[GGA-PBE] BaTa2O6 (Pbam, no. 55), (100) face, d_slab = 9.1 Å: surface energy = 0.78 J/m2